With r2SCAN meta-GGA, we obtain for Ge1 Pt5 Sn1 (P4/mmm, No. 123) an imaginary part of the interband dielectric function at 3 eV of 15 and an imaginary part of the interband dielectric function at 5 eV of 7.1. With r2SCAN meta-GGA, we obtain for Ba2 Ga6 Ir1 Ru1 (Fm-3m, No. 225) a ⟨q_Bader⟩(Ba) of 1.04 e, a ⟨q_Bader⟩(Ru) of -0.99 e, a ⟨q_Bader⟩(Ir) of -1.49 e and a ⟨q_Bader⟩(Ga) of 0.06 e.